Calculated properties

Formula  Space group  System  experimental value  Theory  Remark  Result
boron nitride  I$\bar{4}$m2, No. 119  neutral missing nitrogen atom (v$_{N}$), under -2% of biaxial strain in the (001) plane, 32-atom cell  -  DFT (LDA)  -  total spin magnetic moment of the cell 0.968 μB; largest local magnetic moment (spin contribution) 0.109 μB
Ga1 In2 O6 Sc1  R3, No. 146  -  -  DFT-PBEsol  -  calculated electronic band gap 2.13 eV
Nb1 Sc1 Se2 Te2  -  tin dopant on a scandium site (Sn$_{Sc}$) in a sheet, 25% Sn  -  DFT-PBE  -  geometric thickness (center to center of the outermost atoms) 3.880 Å; mean dopant-site bond length (CN = 6) 2.970 Å; relative variation of the area per atom 1.959 %
ordered AlAs$_{0.75}$P$_{0.25}$  P$\bar{4}$3m, No. 215  -  -  PBEsol+D3(BJ)  -  calculated Vickers hardness (empirical relation) 6.202 GPa; speed of sound (longitudinal, polycrystalline) 6.232 km/s; polycrystalline transverse sound velocity 3.436 km/s; Θ$_D$ (elastic) 408.8 K
Zn2SSe  P3m1  As substituting for Se, under +3% of biaxial strain in the (0001) plane, 11.1% As  -  PBE+D3  doubtful  total spin magnetic moment of the cell 0.500 μB; largest local magnetic moment (spin contribution) 0.230 μB
(111)-oriented AuCu3-type ScIn$_3$ surface  Pm$\bar{3}$m, No. 221  7.7 Å film  -  revPBE  -  workfunction 3.88 eV
ordered MoS$_{0.25}$Se$_{1.75}$  Pm, No. 6  neutral antisite selenium on the molybdenum sublattice (Se$_{Mo}$) (site 1 of 4), 24-atom cell, from the pure elements  -  PET-OMat-S+D3(BJ) (machine-learned potential)  -  energy of formation 4.78 eV
β-silicon nitride  P6$_3$/m, No. 176  aluminum dopant on a silicon site (Al$_{Si}$), 1 in 12  -  DFT-PBE  -  substitution energy E$_{sub}$ 1.29 eV
Cr2 Ta1  P6$_3$/mmc, No. 194  -  a = 4.93, c = 8.07 Å (C14)  DFT-PBEsol  -  unit cell dimension a 4.839 Å; c lattice constant 7.965 Å
C3 Hf4 N1  Pm$\bar{3}$m, No. 221  selenium dopant on a carbon site (Se$_{C}$), 1 in 12  -  DFT-r2SCAN  -  unit cell dimension a 4.658 Å; mean dopant-site bond length (CN = 6) 2.508 Å; relative change in volume per atom 3.609 %
ZrOs  Pm-3m  -  -  DFT-r2SCAN  -  formation enthalpy -0.64 eV/atom
hafnium silicate  I$\bar{4}$m2, No. 119  aluminum dopant on a silicon site (Al$_{Si}$), under +1% of biaxial strain in the (001) plane (on the ordered crystal's own axes), 1 in 4  -  DFT-PBEsol  -  total spin magnetic moment of the cell 1 μB; largest local magnetic moment (spin contribution) 0.113 μB
(11$\bar{2}$0)-oriented Au1 Cu1 Sn2 surface  P$\bar{6}$m2, No. 187  6.3 Å film  -  DFT-r2SCAN  -  workfunction 4.33 eV
O8 Re2 Ta1 V1  Cmmm, No. 65  neutral antisite vanadium on the rhenium sublattice, 24-atom cell  -  DFT-PBE  doubtful  average outward displacement of the defect's nearest neighbors -0.010 Å; maximum host-atom displacement Δr$_{max}$ 0.058 Å
Sn3SiGe2C6  Cm  -  -  DFT-PBE  doubtful  conduction-band effective mass 0.32 m_0
S1 Se4 Te1 Zn6  P3m1, No. 156  -  -  PBE0@PBE  -  calculated maximum gap around the Fermi energy 2.013 eV; calculated HOMO-LUMO gap 2.013 eV